Simulation summary

| Compound | Symmetry | Case | Functional | Remark | Result |
|---|---|---|---|---|---|
| 4H-SiC | P63mc | Co on Si's site, 4H polytype, charge -2, spin 3/2, on the hexagonal site of Si, about C3v symmetry, nucleus: Si with 4 C at 1.83 to 1.90 Å, 3.07 Å from the atom with the most spin, mean of 3 alike | r2SCAN on HSE06 geometries | - | atomic spin population (Voronoi partitioning) 0.016 electrons |
| InGaZnO4 (amorphous, quench rate = 270 K/ps) | - | Ga atom (neighbours O at 1.81, 1.83 and 1.84 Å; H at 1.62 Å; nearest metal Zn at 3.03 Å; 1.62 Å from the defect) at an O vacancy holding one H (charge +1; as H on metal; the missing O was bonded to 1 In, 1 Ga and 2 Zn; nearest metals Ga at 1.9 Å, Zn at 2.0 Å, In at 2.1 Å, Zn at 2.6 Å and Ga at 3.5 Å) | HSE06 on r2SCAN geometries | such values missed their lab check; a learned potential made the glass | ⁷¹Ga QCC (C_Q) -7.7 MHz; η (EFG) 0.76 |
| the aqueous cleavage of the Si-O bond of Si(OH)F2-OSiH3 (a cluster model of SiO2) by water | - | 3 further explicit waters, in pure water, associative path | ωB97M-V/SMD//B3LYP-D4 | this method missed its lab check | electronic energy of the reactant complex relative to the isolated reactants -31.7 kJ/mol; electronic energy ΔE of the first TS (formation of the silicon-oxygen bond) with the isolated reactants as zero -29.3 kJ/mol; electronic energy ΔE of the first intermediate (an adduct) with the separated reactants as zero -34.5 kJ/mol; electronic energy of the hydrogen-transfer transition state (TS2) referenced to the infinitely separated reactants -21.1 kJ/mol; ΔEel(separated reactants → adduct IM2) -33.4 kJ/mol; electronic energy of the hydrogen-transfer transition state (TS3) referenced to the infinitely separated reactants -12.7 kJ/mol |
| monoclinic hafnium oxide | - | ruthenium dopant on a hafnium site (Ru_Hf), total magnetization (μB): 0 for q = -2, 1 for q = -3 | DD-r2SCAN | a lower electronic state was found; one charge is never the lowest (negative U); such values missed their lab check | structural relaxation energy of the q = -2 state from the atomic positions of the q = -3 state 2.80 eV |
| gas-phase reaction Al(CH2CHCH2)(N(CH3)2)2 → Al(N(CH3)2) + CH3N(CH3)CH2CHCH2 | - | - | rev-vdW-DF2//PBE0-D3(BJ) | the same calculation in ωB97M-V missed its lab check on main-group barriers; the saddle lies below the separated products | ΔH‡ at 298 K for one step 149.7 kJ/mol |
| the gas-phase dissociation B(O)Me⁺ → BO⁺ + CH3 | - | - | ωB97M-V//ωB97X-D3(BJ) | not checked against measurements | dissociation energy at 0 K 6.00 eV |
| MoF2* → MoF* + F* on Mo(321) | - | - | RPBE//rev-vdW-DF2 | the top lies below the separated reactants or products | activation barrier relative to the adsorbed reactant -0.07 eV |
| a-In–Ga–Zn–O with cation ratio In:Ga:Zn = 2:1:1 | - | O atom (bonded to 2 In, 1 Ga and 1 Zn at 1.99 to 2.15 Å), no defects, quench #1 | HSE06 on r2SCAN geometries | such values missed their lab check; a learned potential made the glass | electric quadrupole coupling constant C_Q of the O-17 nucleus -0.61 MHz |
| bare (0001)-oriented ruthenium surface | - | surface Ru atom (bonded to H and 9 Ru, and to C of the adsorbate; level with the adsorbate-free surface's top heavy atom; one of 2 alike) beside reacted SiMe3(NHSiMe3) (split into C5H16NSi2 (on Ru) and CH3 (on Ru)), θ = 0.99 nm⁻² | r2SCAN ΔSCF on r2SCAN+rVV10 geometries | its lab check passed, but had no case like this; other products may be lower | binding energy Eb of the ruthenium 3d5/2 level with respect to the Fermi energy after calibration to one experimental line 279.78 eV; EB(Ru 3d5/2) − EB(substrate Ru 3d5/2) -0.22 eV; Ru 3d5/2 initial-state shift vs. the substrate line -0.17 eV; final-state (screening) contribution to the Ru 3d5/2 binding energy shift from the substrate line -0.05 eV |
| borophosphosilicate glass with three B and two P to 14 Si (modelled as Si28B6P4O75) | - | reaction B-O + HF → B-F + H-O of one molecule with one B-O bond, at one 1.37 Å bond picked for a low transition state, with the attacked B bonded to 3 O, and the leaving O to 1 B and 1 Si at an angle of 127° to the bond | r2SCAN+rVV10 | barely checked against measurements; the glass is a bond-switching model; probably about 0.2 eV too low, to judge by coupled cluster on molecules | transition-state energy relative to the gas-phase molecule and pristine glass 0.52 eV; activation energy relative to the molecule's lowest-energy state next to the bond 0.99 eV |
| amorphous In-Ga-Zn oxide (In:Ga:Zn = 1:3:2) | - | O atom (bonded to 1 Ga and 3 Zn; 3.02 Å from the defect) at an O vacancy (charge +2; the missing O was bonded to 1 In, 1 Ga and 2 Zn; nearest metals In at 2.4 Å, Zn at 2.5 Å, Zn at 2.8 Å, Ga at 3.0 Å and Ga at 3.3 Å) | HSE06 on r2SCAN geometries | such values missed their lab check; a learned potential made the glass | electric quadrupole coupling constant C_Q of the O-17 nucleus 2.29 MHz |
| amorphous SiO2 surface with F at an areal density of 4.1 atoms/nm² | - | C atom (in C3H6O; bonded to O and 2 C, and to O of the surface) of reacted acetone (inserted into a surface Si-O bond), θ = 0.69 nm⁻² | r2SCAN ΔSCF on r2SCAN+rVV10 geometries | not checked against measurements; one small patch, and a learned potential made the glass; the surface is metastable, as it has a lower form; other products may be lower | core-level C 1s binding-energy shift (relative to C bonded to O and 2 C in gaseous acetone) 0.77 eV; initial-state part of the C 1s shift (relative to C bonded to O and 2 C in gaseous acetone) 2.05 eV; final-state (screening) part of the C 1s shift (relative to C bonded to O and 2 C in gaseous acetone) -1.28 eV |